Computed values

C$_{16}$H$_{22}$CuN$_{4}$O$_{10}$ (P$\bar{1}$) by r2SCAN+rVV10 → onset of opposite-spin states below the top of the valence band 0.23 eV, onset of opposite-spin states above the bottom of the conduction band 0.92 eV
RbKOs$_{2}$O$_{8}$ (I$\bar{4}$m2) by r2SCAN → onset of opposite-spin states below the top of the valence band 3.29 eV, onset of opposite-spin states above the bottom of the conduction band 0.25 eV